Computed values

r²SCAN on HSE06 geometries run on wurtzite aluminum nitride (space group P6_3mc), Li_Al center, charge 0, spin 1, about Cs symmetry, nucleus: Al with 4 N at 1.87 to 1.91 Å, 1.89 Å from the atom with the most spin, mean of 2 alike finished: quadrupole coupling eQVzz/h of ²⁷Al = 4.93 MHz, net spin on the atom (in its Voronoi cell) = -0.004 electrons